Calculated properties

SSeZn$_2$(11$\bar{2}$0) surface (P3m1), 9.9 Å film by Stillinger-Weber (force field) -> surface energy 1.04 J/m2
LaSi2NbO8 (I-4m2), (100) surface, 3.5 Å film by DFT-PBE -> surface energy 0.70 J/m2
L21 MgNi$_2$Sn(110) surface, 12.9 Å film by DFT-r2SCAN -> surface energy 1.10 J/m2
SeZn(110) surface, 10.0 Å film by PBEsol+D3(BJ) -> surface energy 0.74 J/m2 [measured: surface energy 0.6 J/m² ((110) face, fracture energy, fracture experiments)]
rhombohedral FLaO(0001) surface (R$\bar{3}$m), 6.7 Å film by DFT-r2SCAN -> surface energy 0.91 J/m2
HgSeTeZn(11$\bar{2}$0) surface (P3m1), 4.3 Å film by DFT-PBEsol -> surface energy 0.20 J/m2
BiP(11$\bar{2}$0) surface (R3m), 10.2 Å film by PET-OMAD-S (machine-learned potential) -> surface energy 0.71 J/m2
CdBeSeTe (P3m1), (11-20) surface, 6.2 Å film by DFT-PBE -> surface energy 0.24 J/m2
GeN$_4$Si$_2$(010) surface (P2$_1$/m), 4.4 Å film by PET-OMat-S (machine-learned potential) -> surface energy 2.51 J/m2
hcp Co (P63/mmc), (10-10) surface, 10.8 Å film by DFT-PBEsol (remark: doubtful: it includes the strain energy of another functional's geometry) -> surface energy 3.35 J/m2 [measured: Co (β (HCP), P63/mmc): mean surface energy 2.1 J/m²]
α-AlF3 (R-3c), (10-10) surface, 7.1 Å film by DFT-PBEsol -> surface energy 0.97 J/m2
Cd$_2$MgS$_4$Zn(11$\bar{2}$0) surface (P3m1), 8.0 Å film by PET-OMAD-S (machine-learned potential) -> surface energy 0.40 J/m2
Mo$_4$Ta(110) surface (I4/m), 14.9 Å film by EAM (force field) -> surface energy 2.44 J/m2
STaTe(001) surface (F$\bar{4}$3m), 10.6 Å film by PET-OMAD-S (machine-learned potential) -> surface energy 0.44 J/m2
AlGa$_2$InP$_4$(010) surface (Cm), 7.8 Å film by DFT-r2SCAN -> surface energy 0.75 J/m2
As$_3$IZn$_2$(001) surface (C2/c), 7.7 Å film by PET-MAD-S 1.6 (machine-learned potential) -> surface energy 0.79 J/m2
marcasite-type CuSe$_2$(010) surface, 9.2 Å film by DFT-r2SCAN (remark: doubtful: it includes the strain energy of another functional's geometry) -> surface energy 0.18 J/m2
Ga2NAs (P3m1), (11-20) surface, 7.1 Å film by PET-OMAD-S (machine-learned potential) -> surface energy 0.13 J/m2
TiGeO4 (Cmmm), (010) surface, 9.8 Å film by PET-OMAD-S (machine-learned potential) -> surface energy 1.17 J/m2
B$_8$MnV(110) surface (P2/m), 7.4 Å film by DFT-PBE (remark: doubtful) -> surface energy 2.10 J/m2
NaTl(001) surface (Fd$\bar{3}$m), 11.2 Å film by PET-MAD-S 1.6 (machine-learned potential) -> surface energy 0.43 J/m2
Zr2CN (R-3m), (11-20) surface, 6.5 Å film by DFT-r2SCAN (remark: doubtful: it includes the strain energy of another functional's geometry) -> surface energy 3.19 J/m2
GaNbSi$_2$(001) surface (P2$_1$), 10.0 Å film by DFT-PBEsol -> surface energy 0.98 J/m2
CdHgS$_2$(11$\bar{2}$0) surface (P3m1), 8.3 Å film by PET-MAD-S 1.6 (machine-learned potential) -> surface energy 0.31 J/m2